| Compound | Space group | System | Functional | Remark | Result |
|---|---|---|---|---|---|
| adsorbate-free (111) surface of CoSi2 with Si/Co/Si as its top three atomic layers | - | intact adsorbed CpH, surface concentration Γ = 0.91 nm⁻² | r2SCAN on r2SCAN+rVV10 geometries | - | work function with the adsorbate 4.41 eV |
| Si-doped, O-deficient polar orthorhombic Pca2_1 Hf0.5Zr0.5O2 with Si on 3.12% of cation sites and uncompensated vacancies on 1.56% of O sites | - | zero external stress, single Zr16Hf15SiO63 SQS cell, concerted ferroelectric switching via tetragonal geometry | LDA | the same calculation in r2SCAN+rVV10 missed its lab check; real films switch at far lower fields | intrinsic coercive field from the path's steepest slope (forward) 11.4 MV/cm; intrinsic coercive field from the path's steepest slope (backward) 7.5 MV/cm |
| single I dopant replacing a host atom 4.1 Å under the Cu(111) surface | - | - | r2SCAN+rVV10 on rescaled rev-vdW-DF2 geometries | the same calculation in rev-vdW-DF2 missed its lab check on pure metals | substitution energy (I taken from gaseous HI minus ½ H2, Cu returned to solid Cu) 2.90 eV |
| decomposition of chemisorbed or physisorbed Hf(NH2)Br to surface-bound Hf(NH)Br and H on Hf/N-terminated HfN(100) | - | - | RPBE//rev-vdW-DF2 | this method puts whole depositions too far uphill; the program warned about an electronic state | reaction energy (each species adsorbed separately) -0.44 eV |
| ordered Hf0.5Zr0.5O2 | Pc, no. 7 | La replacing Zr, polar orthorhombic phase, Hf and Zr in alternate (001) planes, charge +1, spin 1, about C1 symmetry, nucleus: Zr with 7 O at 2.02 to 2.28 Å, 6.76 Å from the atom with the most spin | HSE | a lower, rearranged state exists; the defect's images may have set the spin's place | quadrupole coupling eQVzz/h of ⁹¹Zr 35.2 MHz; field-gradient asymmetry η 0.81; net spin on the atom (in its Voronoi cell) -0.013 electrons; net s spin on the atom (in its PAW sphere) -0.003 electrons; net d spin on the atom (in its PAW sphere) -0.010 electrons |
| ordered Sc0.125Al0.875N | Cm, no. 8 | Co in an interstitial position, ordered phase of the alloy | DD-RSH-CAM | a lower state may be missing; a charge may not be stable; this method missed its lab check | highest stable charge 3 e |
| reaction Ti(CH3)CpCl2* + H* → TiCpCl2* + CH4* on Al-terminated γ-TiAl(110) | - | - | optB88-vdW//rev-vdW-DF2 | this method puts whole depositions too far uphill | reaction energy (each species adsorbed separately) -0.69 eV |
| w-AlN(0001) capacitor (Mo(110) electrodes, shorted, V = 0) | - | 12 cation planes thick, bcc Mo strained to fit the film, abrupt single-domain model, planes counted from the interface that the polarization points away from | r2SCAN+rVV10 | not checked against measurements | out-of-plane polar cation-anion offset in cation plane 7 0.59 Å; out-of-plane polar cation-anion offset in cation plane 8 0.59 Å; out-of-plane polar cation-anion offset in cation plane 9 0.59 Å; out-of-plane polar cation-anion offset in cation plane 10 0.59 Å; out-of-plane polar cation-anion offset in cation plane 11 0.59 Å; out-of-plane polar cation-anion offset in cation plane 12 0.63 Å |
| the rock-salt ZrN(001) / bcc W(110) junction | - | listed from the bottom up, matched at 4:6 surface cells, strained by up to 1.8%, each crystal's close-packed rows turned from the last one's by 11° | RPBE | the same calculation in r2SCAN missed its lab check; an idealized interface | work of adhesion (between the lower ZrN and the upper W) 1.96 J/m² |
| gas-phase reaction Mo((CH3)3CN)2Cl2 → Mo(CH3C(CH3)N)((CH3)3CN)Cl2 + CH3 | - | - | a collision-limit estimate on ωB97M(2)//PBE0-D3(BJ) with Lindemann falloff | not checked against measurements | log10 of an upper bound on the rate constant in s⁻¹ (300 °C, in 100 Pa of N2) -5.6 |
| pristine Mo(110) against a β-Si3N4(0001) surface carrying 6.0 OH and 6.0 NH groups per nm² | - | initial uptake of dicarbonyl(methylcyclopentadienyl)(nitrosyl)molybdenum with no inhibitor, precursor pressure of 10 Pa | transition-state theory on optB88-vdW//r2SCAN+rVV10 (no better than guessing on published processes) | r2SCAN+rVV10 missed its lab check on sticking probabilities; first steps on ideal surfaces, not a film's selectivity; the slab has a lower form; this approach missed its lab check on selectivity; uptake on Mo(110) may be too high; uptake on hydroxylated Si3N4 may be too high | log10 of the uptake rate on Mo(110) over that on hydroxylated Si3N4 (150 °C) 12.9; log10 of the uptake rate on Mo(110) over that on hydroxylated Si3N4 (250 °C) 11.5; log10 of the uptake rate on Mo(110) over that on hydroxylated Si3N4 (350 °C) 10.6 |
| VOCl3/hydroxylated α-Al2O3(0001), bridging OH density 15.3 nm⁻² | - | undissociated, 0.73 molecules/nm² | RPBE-D3//r2SCAN+rVV10 | not checked against measurements | adsorption energy (negative if bound) -0.57 eV |